HISS predicts that the complex formed by a substitutional boron impurity at the aluminum site and a vacant nitrogen site in wurtzite aluminum nitride (space group P6_3mc) (total magnetic moment 1 μB for q = -2 and 0 μB for q = -3, metastable configuration at q = -2) (remark: it has rearranged away from the named sites; one charge is never the lowest (negative U); the same atoms are lower as another defect) has a ΔQ in the one-dimensional configuration coordinate diagram (-2/-3) of 1.84 amu^½ Å and a largest atom displacement on changing charge state, -2/-3 of 0.24 Å.

DD-r²SCAN gives the complex formed by a substitutional silicon impurity at the hafnium site and a vacant oxygen site in monoclinic hafnium oxide (oxygen site having 3 hafnium neighbours, mean distance 2.08 Å, excess of spin-up over spin-down worth 0 μB at charge -2 and 1 μB at charge -3, charge -3 relaxed to a metastable form) (remark: it has rearranged away from the named sites; one charge is never the lowest (negative U)) a ΔQ in the one-dimensional configuration coordinate diagram (-2/-3) of 4.89 amu^½ Å and a largest atom displacement on changing charge state, -2/-3 of 0.36 Å.

r2SCAN meta-GGA gives the complex formed by substitutional boron and substitutional tellurium in diamond cubic silicon (μ_tot(q = +1) = 0 μB, μ_tot(q = 0) = 1 μB) (remark: depends on the cell's size) a ΔQ in the one-dimensional configuration coordinate diagram (+1/0) of 0.34 amu^½ Å and a largest atom displacement on changing charge state, +1/0 of 0.03 Å.

HSE06 hybrid DFT gives the complex formed by a substitutional calcium impurity at the gallium site and a substitutional phosphorus impurity at the nitrogen site in wurtzite gallium nitride (space group P6_3mc) (μ_tot(q = 0) = 1 μB, μ_tot(q = -1) = 0 μB) (remark: the pair isn't bound at some charges) a ΔQ in the one-dimensional configuration coordinate diagram (0/-1) of 2.24 amu^½ Å and a largest atom displacement on changing charge state, 0/-1 of 0.19 Å.

HISS predicts that Au on Si's site in 3C-SiC (space group F-43m) (net spin 2 μB at charge -1 and 1 μB at charge -2) (remark: the spin is unsure) has a ΔQ in the one-dimensional configuration coordinate diagram (-1/-2) of 0.99 amu^½ Å and a largest atom displacement on changing charge state, -1/-2 of 0.05 Å.

r2SCAN meta-GGA gives a substitutional mercury impurity at the titanium site in rutile titanium dioxide (total magnetic moment 0 μB for q = 0 and 1 μB for q = -1, metastable configuration at q = -1) (remark: one charge is never the lowest (negative U); one charge would lose its carrier to a band; depends on the cell's size) a ΔQ in the one-dimensional configuration coordinate diagram (0/-1) of 1.08 amu^½ Å and a largest atom displacement on changing charge state, 0/-1 of 0.05 Å.

HSE06 hybrid DFT predicts that O_i point defect near the interface of a-HfO2 on a-InGaZn4O7 (1.0 Å from interface 2 in a-InGaZn4O7, bonded to 2 O for q = +2 and to 2 Hf + 1 Zn for q = -2) (remark: one site in one model; a metastable level; this method missed its lab check; includes rebonding) has a ΔQ = (Σ m_i ΔR_i²)^½ between charge states +2 and +1 of 14.0 amu^½ Å.

HSE06 hybrid DFT gives a substitutional nickel impurity at the boron site in c-boron nitride (μ_tot(q = -1) = 2 μB, μ_tot(q = -2) = 1 μB) a ΔQ in the one-dimensional configuration coordinate diagram (-1/-2) of 0.64 amu^½ Å and a largest atom displacement on changing charge state, -1/-2 of 0.06 Å.

r2SCAN meta-GGA predicts that the complex formed by a substitutional magnesium impurity at the hafnium site and interstitial hydrogen in HZO (space group Pc) (total magnetic moment 1 μB for q = +2 and 0 μB for q = +1, metastable configuration at q = +1) (remark: one charge would lose its carrier to a band) has a ΔQ in the one-dimensional configuration coordinate diagram (+2/+1) of 2.72 amu^½ Å and a largest atom displacement on changing charge state, +2/+1 of 0.19 Å.

DD-r²SCAN predicts that the complex formed by substitutional phosphorus and the vacancy in germanium-I (μ_tot(q = -2) = 1 μB, μ_tot(q = -3) = 0 μB) (remark: less sure for a partly filled level) has a ΔQ in the one-dimensional configuration coordinate diagram (-2/-3) of 1.55 amu^½ Å and a largest atom displacement on changing charge state, -2/-3 of 0.06 Å.

DD-r²SCAN gives vanadium (V, which isn't a vacancy) on Zr's site in monoclinic ZrO2 (space group P21/c) (net spin 2 μB at charge -1 and 3 μB at charge -2) a ΔQ in the one-dimensional configuration coordinate diagram (-1/-2) of 2.09 amu^½ Å and a largest atom displacement on changing charge state, -1/-2 of 0.22 Å.

HSE06 hybrid DFT gives a substitutional silver impurity at the aluminum site in alpha-alumina (space group R-3c) (μ_tot(q = +1) = 1 μB, μ_tot(q = 0) = 2 μB) a ΔQ in the one-dimensional configuration coordinate diagram (+1/0) of 1.33 amu^½ Å and a largest atom displacement on changing charge state, +1/0 of 0.10 Å.

HSE06 hybrid DFT gives a substitutional chromium impurity at the lanthanum site in hexagonal lanthanum oxide (total magnetic moment 4 μB for q = -1 and 5 μB for q = -2, metastable configuration at q = -1) (remark: one charge is never the lowest (negative U); the spin is unsure) a ΔQ in the one-dimensional configuration coordinate diagram (-1/-2) of 3.77 amu^½ Å and a largest atom displacement on changing charge state, -1/-2 of 0.37 Å.

DD-r²SCAN gives the complex formed by a substitutional magnesium impurity at the silicon site and interstitial lithium in quartz (silica) (space group P3_221) (μ_tot(q = +1) = 2 μB, μ_tot(q = 0) = 1 μB) (remark: the spin is unsure) a ΔQ in the one-dimensional configuration coordinate diagram (+1/0) of 2.09 amu^½ Å and a largest atom displacement on changing charge state, +1/0 of 0.17 Å.

HISS gives Se on O's site in β-Ga2O3 (space group C2/m) (on the O site with 4 Ga neighbours at a mean 2.01 Å, net spin 1 μB at charge +5 and 0 μB at charge +4) (remark: it has rearranged away from the named sites; one charge is never the lowest (negative U); an unsure charge correction) a ΔQ in the one-dimensional configuration coordinate diagram (+5/+4) of 3.07 amu^½ Å and a largest atom displacement on changing charge state, +5/+4 of 0.20 Å.

r2SCAN meta-GGA predicts that a substitutional technetium impurity at the titanium site in tetragonal strontium titanate (space group I4/mcm) (μ_tot(q = +3) = 0 μB, μ_tot(q = +2) = 1 μB) (remark: depends on the cell's size; may include a distortion of the host itself) has a ΔQ in the one-dimensional configuration coordinate diagram (+3/+2) of 1.66 amu^½ Å and a largest atom displacement on changing charge state, +3/+2 of 0.08 Å.

r2SCAN meta-GGA predicts that N on O's site next to a vacancy of Zn in InGaZnO4 (space group P2/m) (with its cations ordered, on the O site with 2 Ga + 2 Zn neighbours at a mean 2.03 Å, net spin 0 μB at charge -1 and 1 μB at charge -2, in a metastable form at charge -1) (remark: one charge is never the lowest (negative U); a lower electronic state was found) has a ΔQ in the one-dimensional configuration coordinate diagram (-1/-2) of 1.56 amu^½ Å and a largest atom displacement on changing charge state, -1/-2 of 0.09 Å.

HSE06 hybrid DFT gives Cr on B's site in cubic BAs (space group F-43m) (net spin 2 μB at charge +1 and 3 μB at charge 0) (remark: may be a broken-symmetry spin state) a ΔQ in the one-dimensional configuration coordinate diagram (+1/0) of 2.77 amu^½ Å and a largest atom displacement on changing charge state, +1/0 of 0.20 Å.

r2SCAN meta-GGA gives interstitial hydrogen in cubic scandium oxide (space group Ia-3) (μ_tot(q = 0) = 1 μB, μ_tot(q = -1) = 0 μB) (remark: one charge is never the lowest (negative U)) a ΔQ in the one-dimensional configuration coordinate diagram (0/-1) of 2.33 amu^½ Å and a largest atom displacement on changing charge state, 0/-1 of 0.15 Å.

HSE06 hybrid DFT predicts that Hf on Si's site next to a vacancy of N in β-Si3N4 (space group P63/m) (on the N site with 3 Si neighbours at a mean 1.74 Å, net spin 0 μB at charge -1 and 1 μB at charge -2, in a metastable form at charge -1) has a ΔQ in the one-dimensional configuration coordinate diagram (-1/-2) of 1.56 amu^½ Å and a largest atom displacement on changing charge state, -1/-2 of 0.08 Å.

DD-r²SCAN predicts that the complex formed by substitutional boron and the vacancy in carbon (space group Fd-3m) (μ_tot(q = -1) = 2 μB, μ_tot(q = -2) = 1 μB) (remark: the pair isn't bound at some charges) has a ΔQ in the one-dimensional configuration coordinate diagram (-1/-2) of 0.58 amu^½ Å and a largest atom displacement on changing charge state, -1/-2 of 0.11 Å.

HSE06 hybrid DFT predicts that O_i point defect near the interface of a-HfO2 on a-In2O3 (at a depth of 1.0 Å in amorphous In2O3 from interface 1, first shell of 1 Hf + 2 In for defect charge +2 and 2 Hf + 2 In for -2) (remark: one site in one model; the glass itself may hold the carrier; the defect moves or rebonds away from this site; not converged with the cell's size; this method missed its lab check; includes rebonding) has a ΔQ = (Σ m_i ΔR_i²)^½ between charge states +2 and 0 of 12.7 amu^½ Å.